Computed values

According to transition-state theory on rev-vdW-DF2//r2SCAN+rVV10, the reaction [C4H7O]* + MoOCl4 → Cl* + [C4H7O]MoOCl3* at a full inhibitor layer of butanal (bound by butanal → C4H7O* + ½ H2; 4.0 per nm²) on clean tungsten (110) surface (1.48 nm² cell, gas at 10 Pa) (remark: not checked against measurements; from a constrained structure, not a true saddle; the top may be a constrained point on the way into the layer; with estimated vibrations) has a log10 of the back-reaction rate constant in s⁻¹ at 400 °C of 8.6.

At the transition-state theory on r2SCAN+rVV10 level, the reaction [C2H5O]* + MoF6 → F* + [C2H5O]MoF5 at a full inhibitor layer of ethanol (bound by EtOH → C2H5O* + ½ H2; 6.7 per nm²) on clean TiN(100) (1.78 nm² cell, gas at 10 Pa) (remark: not checked against measurements; each molecule is taken to wait as the bound ion; from a constrained structure, not a true saddle; other bonds change too; with estimated vibrations) shows a log10 of the back-reaction rate constant in s⁻¹ at 400 °C of 5.7.